1. trigonal tantalum digermanide (space group P3212), In at the Ge position, 1 in 18: r²SCAN density of states within about 0.4 eV of the Fermi energy 0.299 states/eV per atom
2. hexagonal Rh2Al5 (space group P63/mmc), Pd at the Al position (next to 8 Al and 4 Rh), 1 in 20: GGA-PBEsol density of states within about 0.4 eV of the Fermi energy 0.314 states/eV per atom
3. trigonal copper germanium selenide (space group P31m), neutral vacancy on the Ge sublattice, 36-atom cell: r2SCAN+SOC density of states within about 0.4 eV of the Fermi energy 0.416 states/eV per atom
4. triclinic Nb4GeSe8 (space group P-1), neutral vacancy on the Nb sublattice (site 1 of 2), 26-atom cell: HSE density of states within about 0.4 eV of the Fermi energy 0.238 states/eV per atom
5. La2Rh4GaSn3 (space group P-4m2): r²SCAN density of states within about 0.4 eV of the Fermi energy 0.663 states/eV per atom
6. triclinic Fe2Ir5Rh5 (space group P-1): r²SCAN (remark: not the ground state) density of states within about 0.4 eV of the Fermi energy 0.999 states/eV per atom, near-EF spin polarization 2.96 %, largest atomic spin magnetic moment 3.179 μB
7. Mg5AgZn2 (space group Fmmm), neutral O interstitial, 32-atom cell: r²SCAN density of states within about 0.4 eV of the Fermi energy 0.288 states/eV per atom
8. Ti2CoIn (space group P-1), Al substituting for Co, 1 in 6: r²SCAN (remark: doubtful: the average over energy may be far from the value at the Fermi level itself, and can even change the other way) density of states within about 0.4 eV of the Fermi energy 0.768 states/eV per atom
9. orthorhombic NiBi2O6 (space group Pnnm), neutral Ni interstitial, 36-atom cell: GGA-PBEsol (remark: doubtful) density of states within about 0.4 eV of the Fermi energy 0.346 states/eV per atom, near-EF spin polarization -11.18 %, total magnetization of the cell 0.750 μB, largest atomic spin magnetic moment 1.338 μB
10. monoclinic TiCu9In2 (space group C2/m), neutral Ti on the In site, 36-atom cell: r2SCAN+rVV10 density of states within about 0.4 eV of the Fermi energy 0.550 states/eV per atom
11. hexagonal ditungsten nitride (space group P63/mmc), neutral vacancy on the W sublattice, 24-atom cell: r²SCAN density of states within about 0.4 eV of the Fermi energy 0.500 states/eV per atom
12. Ti2CO (space group P4/mmm): WC density of states within about 0.4 eV of the Fermi energy 0.457 states/eV per atom
13. Ti3SnC (space group Cmcm), neutral Ti vacancy (15-fold site), 30-atom cell: HSEsol density of states within about 0.4 eV of the Fermi energy 0.506 states/eV per atom
14. orthorhombic Mo3ReS4Se4 (space group Imm2), neutral Re on the Se site (next to 3 Mo), 24-atom cell: r²SCAN density of states within about 0.4 eV of the Fermi energy 0.465 states/eV per atom
15. tetragonal TiV5Sn2 (space group P-4m2), Ta at the Ti position, 1 in 4: r2SCAN+SOC density of states within about 0.4 eV of the Fermi energy 1.270 states/eV per atom
16. MgAu8Al2 (space group C2/m): WC density of states within about 0.4 eV of the Fermi energy 0.239 states/eV per atom
17. AgSn2GeAs4 (space group I-42m), neutral Ge-on-Sn antisite, 32-atom cell: r²SCAN density of states within about 0.4 eV of the Fermi energy 0.316 states/eV per atom
18. cubic HfMn4In (space group F-43m), neutral In on the Hf site, 24-atom cell: GGA-PBEsol density of states within about 0.4 eV of the Fermi energy 1.236 states/eV per atom, near-EF spin polarization 31.77 %, largest atomic spin magnetic moment 0.848 μB
19. trigonal In3AlN3P (space group P3m1), O at the N position (next to 1 Al), 1 in 12: HISS density of states within about 0.4 eV of the Fermi energy 0.048 states/eV per atom
20. Li2MgCoN2 (space group R3m): DFT-LDA (remark: not the ground state) density of states within about 0.4 eV of the Fermi energy 0.494 states/eV per atom, near-EF spin polarization -3.94 %, largest atomic spin magnetic moment 1.315 μB
21. tetragonal uranium oxide selenide (space group P4/nmm), neutral vacancy on the Se sublattice, 24-atom cell: r²SCAN (remark: doubtful) density of states within about 0.4 eV of the Fermi energy 0.559 states/eV per atom, near-EF spin polarization 95.53 %
22. trigonal TaNbN (space group P-3m1), Zr at the Nb position, 1 in 8: GGA-PBEsol density of states within about 0.4 eV of the Fermi energy 0.401 states/eV per atom
23. NbCo (space group P63/mmc): DFT-LDA density of states within about 0.4 eV of the Fermi energy 1.216 states/eV per atom
24. Y2Sc2CdIn11 (space group I4mm), middle pair: HISS density of states within about 0.4 eV of the Fermi energy 0.354 states/eV per atom